Crystal & Space group & experimental value & Theory & Intrinsic resistivity at 300 K [μΩ·cm] \\
\hline
La2Mg4RhAg & Amm2, no. 38 & - & r2SCAN & 48.0 \\
La3Mg3Pt2Cu & P-62m, no. 189 & - & r2SCAN & 46.0 \\
Sc2Ir5P2 & P4/mmm, no. 123 & - & PBEsol + spin-orbit coupling & 29.0 \\
NiP & Cmc21 & - & r2SCAN & 48.0 \\
La2CuSb4 & P-4m2, no. 115 & - & PBEsol + spin-orbit coupling & 25.0 \\
HoRh2Ge2 & I4/mmm, no. 139 & - & r2SCAN & 28.0 \\
ScAg4 & I4/m, no. 87 & - & r2SCAN & 9.8 \\
Ta5Al3C & P63/mcm & - & r2SCAN & 47.0 \\
rhodium monotelluride (RhTe) & P63/mmc, no. 194 & - & PBEsol + spin-orbit coupling & 24.0 \\
PrNiGe2 & Cmcm, no. 63 & - & r2SCAN & 24.0 \\
InSb2Te4 & R-3m & - & r2SCAN & 260.0 \\
antiperovskite Mn3RhN & Pm-3m, no. 221 & - & PBEsol & 42.0 \\
CsCl-type iron rhodium & - & - & PBEsol & 3.4 \\
B20 PdGa & - & - & r2SCAN & 15.0 \\
pentamolybdenum trisilicide (Mo5Si3) & P63/mcm, no. 193 & Mo5Si3 (I4/mcm): resistivity = 45.9 μΩ cm (298 K) & r2SCAN & 71.0 \\
C14 YMg2 & P63/mmc, no. 194 & - & r2SCAN & 40.0 \\